First-principles data

| crystal | space group | case | method | remark | residual resistivity ρ_↑ of the spin channel parallel to the initial magnetic moments [μΩ cm] | residual electrical resistivity of the down-spin subband alone (initial moments taken as spin up) [μΩ cm] |
|---|---|---|---|---|---|---|
| cobalt | P63/mmc, No. 194 | phosphorus atoms randomly occupying cobalt lattice sites, c = 6.2/100 per lattice site, FM starting guess, static ions, averaged over current directions | PBEsol + Kubo-Greenwood | not checked against measurements; functionals differ widely on it | 65 | 140 |